Computed values

HSE06 gives Cu16Cd7MnSi8S32 (Cm) an average volume per atom of 19.4 Å3/atom.

r²SCAN gives ErAgPb (P-62m) an average volume per atom of 24.0 Å3/atom.

r2SCAN+rVV10 predicts that ZnInGaS4 (I-4) has an average volume per atom of 22.3 Å3/atom.

r2SCAN+rVV10 gives RuCdIn2 (P42/mnm) an average volume per atom of 21.8 Å3/atom.

r²SCAN gives YFe2Co2B (Cmmm) an average volume per atom of 12.9 Å3/atom.

r²SCAN predicts that Sc2InC MAX phase has an average volume per atom of 18.6 Å3/atom.

r²SCAN gives Cu7Al (Fm-3m) an average volume per atom of 11.8 Å3/atom.

r²SCAN gives PtAg3 (Pm-3m) an average volume per atom of 16.6 Å3/atom.